In experiments on ScAlO3 (perovskite, Pnma), the shear modulus is 140 GPa (isotropic aggregate). According to DFT-r2SCAN, ScAlO3 in R-3, No. 148 has a shear modulus (Hill average) of 107.1 GPa, a Young's modulus (Hill average) of 276.0 GPa, an elastic constant C11 of 385.0 GPa, an elastic constant C12 of 173.4 GPa and an elastic constant C13 of 124.6 GPa.
At the PET-OMAD-S (machine-learned potential) level, BaCaGeBi in Pmmm, No. 47 shows a shear modulus (Hill average) of 25.29 GPa, a Young's modulus (Hill average) of 61.50 GPa, a Poisson's ratio (Hill average) of 0.216, a longitudinal speed of sound in a polycrystal of 3.333 km/s, a transverse speed of sound in a polycrystal of 2.006 km/s and an elastic Debye temperature of 211.8 K.
At the PET-OMAD-S (machine-learned potential) level, MgCu2GeTe4 in I-42m, No. 121 shows a shear modulus (Hill average) of 17.58 GPa, a Young's modulus (Hill average) of 47.09 GPa, an elastic constant C11 of 64.20 GPa, an elastic constant C12 of 42.99 GPa, an elastic constant C13 of 41.11 GPa and an elastic constant C33 of 61.32 GPa.
At the PET-OMat-S (machine-learned potential) level, FeRu3Cu2Al6 in I4mm, No. 107 shows a shear modulus (Hill average) of 89.29 GPa, a Young's modulus (Hill average) of 225.5 GPa, a highest zone-centre vibration of the computed cell of 380.4 cm⁻¹, an energy of mixing from Fe2CuAl3 and Ru2CuAl3 in the P4/mmm structure of 11.14 meV/atom, a Poisson's ratio (Hill average) of 0.263 and a longitudinal speed of sound in a polycrystal of 6.395 km/s.
At the PET-OMAD-S (machine-learned potential) level, Ca2AuP in R3m shows a shear modulus (Hill average) of 18.55 GPa, a Young's modulus (Hill average) of 48.38 GPa, an elastic constant C11 of 65.67 GPa, an elastic constant C12 of 33.58 GPa, an elastic constant C13 of 26.88 GPa and an elastic constant C33 of 65.14 GPa.
According to DFT-PBEsol, InNbO4 in Cmmm, No. 65 has a shear modulus (Hill average) of 77.02 GPa, a Young's modulus (Hill average) of 202.9 GPa, a Poisson's ratio (Hill average) of 0.317, a longitudinal speed of sound in a polycrystal of 6.868 km/s and a transverse speed of sound in a polycrystal of 3.554 km/s.
At the PET-OMAD-S (machine-learned potential) level, In3Ga2As4P in R3m shows a shear modulus (Hill average) of 29.39 GPa, a Young's modulus (Hill average) of 75.61 GPa, an elastic constant C11 of 103.1 GPa, an elastic constant C12 of 38.29 GPa, an elastic constant C13 of 33.00 GPa and an elastic constant C33 of 116.3 GPa.
According to SevenNet-l3i5 (machine-learned potential), Cu2MgSiO4 in C2/m has a shear modulus (Hill average) of 66.15 GPa, a Young's modulus (Hill average) of 172.0 GPa, a Poisson's ratio (Hill average) of 0.300, a longitudinal speed of sound in a polycrystal of 6.944 km/s, a transverse speed of sound in a polycrystal of 3.712 km/s and an elastic Debye temperature of 563.2 K.
According to PET-OMAD-S (machine-learned potential), Ga3BP4 in Cm, No. 8 has a shear modulus (Hill average) of 55.25 GPa, a Young's modulus (Hill average) of 138.4 GPa, a highest zone-centre vibration of the computed cell of 611.7 cm⁻¹, an energy of mixing from BP and GaP in the P63mc structure of 149.0 meV/atom, a Poisson's ratio (Hill average) of 0.253 and a Vickers hardness (empirical estimate) of 8.343 GPa.
According to PET-MAD-S 1.6+D3(BJ) (machine-learned potential), Cu2In2S3Te in C2 has a shear modulus (Hill average) of 22.70 GPa, a Young's modulus (Hill average) of 61.08 GPa, a Poisson's ratio (Hill average) of 0.346, a longitudinal speed of sound in a polycrystal of 4.266 km/s, a transverse speed of sound in a polycrystal of 2.072 km/s and an elastic Debye temperature of 244.5 K.
At the PET-OMAD-S (machine-learned potential) level, CsK2InCl4 in P2/m, No. 10 shows a shear modulus (Hill average) of 7.93 GPa, a Young's modulus (Hill average) of 20.60 GPa, a Poisson's ratio (Hill average) of 0.298, a longitudinal speed of sound in a polycrystal of 3.064 km/s, a transverse speed of sound in a polycrystal of 1.644 km/s and an elastic Debye temperature of 170.3 K.
At the PET-OMAD-S (machine-learned potential) level, NbTiVSi6 in Fmm2, No. 42 shows a shear modulus (Hill average) of 72.68 GPa, a Young's modulus (Hill average) of 188.3 GPa, a Poisson's ratio (Hill average) of 0.295, a longitudinal speed of sound in a polycrystal of 7.172 km/s, a transverse speed of sound in a polycrystal of 3.865 km/s and an elastic Debye temperature of 537.3 K.
According to GFN1-xTB (tight binding), In5P2As3 in I-4m2, No. 119 has a shear modulus (Hill average) of 17.90 GPa, a Young's modulus (Hill average) of 48.72 GPa, an elastic constant C11 of 86.98 GPa, an elastic constant C12 of 37.88 GPa, an elastic constant C13 of 50.32 GPa and an elastic constant C33 of 75.45 GPa.
According to PET-OMat-S (machine-learned potential), ZrV2CN2 in Imm2, No. 44 has a shear modulus (Hill average) of 130.5 GPa, a Young's modulus (Hill average) of 333.8 GPa, a Poisson's ratio (Hill average) of 0.279, a longitudinal speed of sound in a polycrystal of 8.214 km/s, a transverse speed of sound in a polycrystal of 4.551 km/s and an elastic Debye temperature of 695.1 K.
According to PET-OMAD-S (machine-learned potential), SrMgZn2Ga in Imm2 has a shear modulus (Hill average) of 19.97 GPa, a Young's modulus (Hill average) of 52.29 GPa, a Poisson's ratio (Hill average) of 0.309, a longitudinal speed of sound in a polycrystal of 3.848 km/s, a transverse speed of sound in a polycrystal of 2.023 km/s and an elastic Debye temperature of 243.1 K.
At the MACE-MPA-0 (machine-learned potential) level, Hg2MgZn3S6 in Cm shows a shear modulus (Hill average) of 22.11 GPa, a Young's modulus (Hill average) of 59.01 GPa, a highest zone-centre vibration of the computed cell of 322.7 cm⁻¹, an energy of mixing from HgZn2S3 and HgMg2S3 in the R3m structure of 2.639 meV/atom, a Poisson's ratio (Hill average) of 0.335 and a longitudinal speed of sound in a polycrystal of 4.252 km/s.
At the PET-MAD-S 1.6 (machine-learned potential) level, TiPt2 in Immm, No. 71 shows a shear modulus (Hill average) of 75.34 GPa, a Young's modulus (Hill average) of 199.7 GPa, a Poisson's ratio (Hill average) of 0.325, a longitudinal speed of sound in a polycrystal of 4.291 km/s, a transverse speed of sound in a polycrystal of 2.183 km/s and an elastic Debye temperature of 293.2 K.
At the DFT-PBEsol level, Sn4SSe2Te in P2/m, No. 10 shows a shear modulus (Hill average) of 29.35 GPa, a Young's modulus (Hill average) of 74.50 GPa, a Poisson's ratio (Hill average) of 0.269, a longitudinal speed of sound in a polycrystal of 3.897 km/s, a transverse speed of sound in a polycrystal of 2.190 km/s and an elastic Debye temperature of 242.2 K.
According to SevenNet-l3i5 (machine-learned potential), PbMn2O6 in P-31m, No. 162 (remark: not the ground state) has a shear modulus (Hill average) of 61.67 GPa, a Young's modulus (Hill average) of 158.1 GPa, an elastic constant C11 of 226.4 GPa, an elastic constant C12 of 95.78 GPa, an elastic constant C13 of 74.19 GPa and an elastic constant C33 of 163.8 GPa.
At the SevenNet-0 (machine-learned potential) level, LaYPd2 in Amm2, No. 38 shows a shear modulus (Hill average) of 12.66 GPa, a Young's modulus (Hill average) of 35.86 GPa, a Poisson's ratio (Hill average) of 0.416, a longitudinal speed of sound in a polycrystal of 3.410 km/s, a transverse speed of sound in a polycrystal of 1.294 km/s and an elastic Debye temperature of 151.1 K.
At the DFT-PBEsol level, KNaLiSb in R3m, No. 160 shows a shear modulus (Hill average) of 9.93 GPa, a Young's modulus (Hill average) of 24.11 GPa, an elastic constant C11 of 43.73 GPa, an elastic constant C12 of 8.69 GPa and an elastic constant C13 of 3.31 GPa.
At the DFT-PBEsol level, MgHg2ZnSeTe3 in Cm, No. 8 shows a shear modulus (Hill average) of 15.11 GPa, a Young's modulus (Hill average) of 40.61 GPa, a highest zone-centre vibration of the computed cell of 291.2 cm⁻¹, an energy of mixing from Mg3ZnSeTe3 and Hg3ZnSeTe3 in the Cm structure of 1.511 meV/atom, a Poisson's ratio (Hill average) of 0.344 and a longitudinal speed of sound in a polycrystal of 3.144 km/s.
According to PET-OMat-S (machine-learned potential), NbCoPtSi2 in I-4m2, No. 119 has a shear modulus (Hill average) of 71.66 GPa, a Young's modulus (Hill average) of 191.2 GPa, an elastic constant C11 of 282.5 GPa, an elastic constant C12 of 145.1 GPa, an elastic constant C13 of 136.8 GPa and an elastic constant C33 of 327.3 GPa.
At the PET-OMAD-S (machine-learned potential) level, Mg2Hg2SeS3 in Pm, No. 6 shows a shear modulus (Hill average) of 14.84 GPa, a Young's modulus (Hill average) of 40.76 GPa, a highest zone-centre vibration of the computed cell of 343.1 cm⁻¹, an energy of mixing from MgHgSe2 and MgHgS2 in the Pmn21 structure of 15.22 meV/atom, a Poisson's ratio (Hill average) of 0.373 and a longitudinal speed of sound in a polycrystal of 3.739 km/s.
According to PET-OMAD-S (machine-learned potential), TiAgAl2 in P4/mmm, No. 123 has a shear modulus (Hill average) of 52.04 GPa, a Young's modulus (Hill average) of 134.1 GPa, an elastic constant C11 of 183.7 GPa, an elastic constant C12 of 48.61 GPa, an elastic constant C13 of 88.88 GPa and an elastic constant C33 of 132.7 GPa.
At the DFT (LDA) level, KNaSe in F-43m, No. 216 shows a shear modulus (Hill average) of 8.80 GPa, a Young's modulus (Hill average) of 23.49 GPa, a highest zone-centre vibration of the computed cell of 190.1 cm⁻¹, a Poisson's ratio (Hill average) of 0.335, a longitudinal speed of sound in a polycrystal of 3.680 km/s and a transverse speed of sound in a polycrystal of 1.835 km/s.
At the PET-OMat-S (machine-learned potential) level, Ga4AsPSb2 in I-4, No. 82 shows a shear modulus (Hill average) of 35.50 GPa, a Young's modulus (Hill average) of 87.40 GPa, a highest zone-centre vibration of the computed cell of 321.4 cm⁻¹, an energy of mixing from Ga2AsSb and Ga2PSb in the I-42d structure of 1.351 meV/atom, a Poisson's ratio (Hill average) of 0.231 and a Vickers hardness (empirical estimate) of 5.361 GPa.
According to PET-OMAD-S (machine-learned potential), In4Ga3As7 in R3m, No. 160 has a shear modulus (Hill average) of 28.50 GPa, a Young's modulus (Hill average) of 73.18 GPa, an elastic constant C11 of 99.17 GPa, an elastic constant C12 of 36.27 GPa, an elastic constant C13 of 31.57 GPa and an elastic constant C33 of 110.5 GPa.
At the MACE-MPA-0 (machine-learned potential) level, AlPOTeSe2 in P1, No. 1 shows a shear modulus (Hill average) of 13.94 GPa, a Young's modulus (Hill average) of 34.75 GPa, a highest zone-centre vibration of the computed cell of 888.4 cm⁻¹, an energy of mixing from AlPOSe3 and AlPOTe3 in the P1 structure of 6.978 meV/atom, a Poisson's ratio (Hill average) of 0.246 and a longitudinal speed of sound in a polycrystal of 3.347 km/s.
According to MACE-MPA-0 (machine-learned potential), YAlCO in R-3m, No. 166 has a shear modulus (Hill average) of 90.07 GPa, a Young's modulus (Hill average) of 226.6 GPa, an elastic constant C11 of 278.4 GPa, an elastic constant C12 of 97.99 GPa, an elastic constant C13 of 96.67 GPa and an elastic constant C33 of 263.3 GPa.
According to PET-OMAD-S (machine-learned potential), MgNiAl2 in Cmcm, No. 63 has a shear modulus (Hill average) of 40.84 GPa, a Young's modulus (Hill average) of 105.8 GPa, a Poisson's ratio (Hill average) of 0.295, a longitudinal speed of sound in a polycrystal of 6.182 km/s, a transverse speed of sound in a polycrystal of 3.335 km/s and an elastic Debye temperature of 444.7 K.
According to BLYP, Ag3AsSe4 in P-43m, No. 215 has a shear modulus (Hill average) of 8.00 GPa, a Young's modulus (Hill average) of 22.40 GPa, an elastic constant C11 of 43.92 GPa, an elastic constant C12 of 34.19 GPa, an elastic constant C44 of 11.15 GPa and a Poisson's ratio (Hill average) of 0.400.